Calculated properties

- Co2 Fe1 P1 (I-4): DFT (PBE) density 7.78 g/cm³, energy above competing phases 65 meV/atom, cohesive energy 4.99 eV/atom, states at Fermi level 0.79 per eV per atom
- Cs1 H3 Sr1 (Pm-3m): DFT (r2SCAN) calculated band gap 3.26 eV
- As1 C1 Ta2 (P6<sub>3</sub>/mmc): PBEsol, fully quasi-harmonic mean linear thermal expansion at 300 K in the full quasi-harmonic approximation by PBEsol 5.9 10⁻⁶/K
- Cu1 Zr2 (I4/mcm): DFT (PBE) density 7.10 g/cm³, energy above competing phases 23 meV/atom, cohesive energy 5.43 eV/atom, states at Fermi level 1.40 per eV per atom
- O6 Te2 Th1 (P2<sub>1</sub>/c): PBE0 volume 16.4 Å³/atom
- TaNbC (P3m1): rev-vdW-DF2 magnetic moment 0.00 μB/atom
- Al1 O8 Rb1 Se2 (P-3m1): DFT (r2SCAN) density 3.46 g/cm³, energy above competing phases 62 meV/atom, cohesive energy 4.12 eV/atom
- half-Heusler LiCaP (F-43m): DFT (r2SCAN) calculated band gap 2.24 eV
- O8 Os2 P1 Tl1 (I4/mmm): DFT (r2SCAN) formation energy -1.45 eV/atom
- NbON (Pmmn): r2SCAN+rVV10 density 5.73 g/cm³, cohesive energy 6.70 eV/atom
- RbPuO4 (Pmmm): DFT (r2SCAN) density 5.92 g/cm³, energy above competing phases 55 meV/atom, cohesive energy 4.90 eV/atom, states at Fermi level 0.19 per eV per atom
- Ca2 Cu15 Mg2 (R-3m): DFT (r2SCAN) magnetic moment 0.00 μB/atom
- Ag1 Au1 Cs2 F6 (I4/mmm): r2SCAN+rVV10 density 6.16 g/cm³, energy above competing phases 12 meV/atom, cohesive energy 3.43 eV/atom
- K1 P1 Rh1 (P4/nmm): DFT (r2SCAN) shear modulus 14 GPa, Young's modulus 35 GPa
- Cu1 Pb1 Zr6 (Fm-3m): DFT (r2SCAN) formation energy -0.11 eV/atom
- B2 Ba1 H2 O5 (Cm): DFT (PBE) magnetic moment 0.00 μB/atom